Calculated properties

We ran PET-OMAD-S (machine-learned potential) on NiPtAg2Cu4 (P4/mmm) (+2.4% biaxial strain in the (001) plane, other dimensions held) and found that its energy difference ΔE with respect to the unstrained lattice is 14.23 meV/atom and its average in-plane normal stress (+ tensile, − compressive) is 6.883 GPa.
We ran MACE-MPA-0 (machine-learned potential) on CsCl-type CsH (Pm-3m) (+0.75% shear strain between [110] and [001]) and found that its energy difference ΔE with respect to the unstrained lattice is 0.027 meV/atom and its σ_shear is 0.041 GPa.
We ran PET-MAD-S 1.6 (machine-learned potential) on NaCl-type InAs (-0.8% [110] uniaxial strain) and found that its energy difference ΔE with respect to the unstrained lattice is 0.264 meV/atom and its tension-positive uniaxial stress is -0.485 GPa.
When Fe6PtNi (No. 123) (-1.5% [100] uniaxial strain) is calculated with EAM (force field), the energy difference ΔE with respect to the unstrained lattice is 1.779 meV/atom and the tension-positive uniaxial stress is -3.254 GPa.
We ran MEAM (force field) on MnFeNi6 (P4/mmm) (+1.2% biaxial strain in the (001) plane) and found that its energy difference ΔE with respect to the unstrained lattice is 2.152 meV/atom and its average in-plane normal stress (+ tensile, − compressive) is 2.524 GPa.
We ran DFT-PBE on ordered AlP0.5As0.5 (No. 160) (+1.5% [0001] uniaxial strain) and found that its energy difference ΔE with respect to the unstrained lattice is 2.054 meV/atom and its tension-positive uniaxial stress is 1.985 GPa.
We ran PET-OMAD-S (machine-learned potential) on TaVSi4 (No. 3) (biaxially strained by +2% in the (100) plane) and found that its energy difference ΔE with respect to the unstrained lattice is 13.48 meV/atom and its average in-plane normal stress (+ tensile, − compressive) is 7.750 GPa.
We ran MACE-MPA-0 (machine-learned potential) on an isolated sheet of MoS2 (biaxially strained in plane by +1.5%) and found that its energy difference ΔE with respect to the unstrained lattice is 7.863 meV/atom and its mean in-plane 2D stress (positive = tensile) is 2.706 N/m.
When ordered Ga0.625Al0.375N (No. 156) (+1% [1-100] uniaxial strain) is calculated with PET-MAD-S 1.6 (machine-learned potential), the energy difference ΔE with respect to the unstrained lattice is 1.110 meV/atom and the tension-positive uniaxial stress is 3.150 GPa.
When Ge7Si (R3) (+2.25% shear strain between [0001] and [1-100]) is calculated with PET-MAD-S 1.6 (machine-learned potential), the energy difference ΔE with respect to the unstrained lattice is 1.543 meV/atom and the σ_shear is 1.060 GPa.
When LaAgOS (No. 156) (+1.2% [1-100] uniaxial strain) is calculated with PET-OMAD-S (machine-learned potential), the energy difference ΔE with respect to the unstrained lattice is 0.572 meV/atom and the tension-positive uniaxial stress is 0.657 GPa.
When CaCdS2O8 (No. 38) (-1.2% [100] uniaxial strain) is calculated with SevenNet-0 (machine-learned potential), the energy difference ΔE with respect to the unstrained lattice is 0.718 meV/atom and the tension-positive uniaxial stress is -1.501 GPa.